DFT results

amorphous SiO2 with 4.1 OH/nm², dimethylbis(methylcyclopentadienyl)hafnium adsorbed on a full inhibitor layer of bis(dimethylamino)dimethylsilane (bound by SiMe2(NMe2)2 + H* → SiC4H12N* + C2H7N; 2.1 per nm²), less one molecule per cell,, 1.45 nm² cell, gas at 10 Pa; transition-state theory on optB88-vdW//r2SCAN+rVV10 (remark: not checked against measurements; one patch of a glass that a learned potential made; the reference layer relaxed to a lower form; the slab has a lower form; with estimated vibrations); log10 of the equilibrium fractional coverage by the intact molecule, ignoring reactions (250 °C) -3.5
bare (110) face of tungsten, tetrakis(tert-butoxo)hafnium adsorbed on a full inhibitor layer of acetylacetone (enol) (bound by Hacac → C5H7O2* + ½ H2; 2.7 per nm²), 1.48 nm² cell, gas at 10 Pa; transition-state theory on optB88-vdW//r2SCAN+rVV10 (remark: not checked against measurements; with estimated vibrations); log10 of the equilibrium fractional coverage by the intact molecule, ignoring reactions (250 °C) -7.0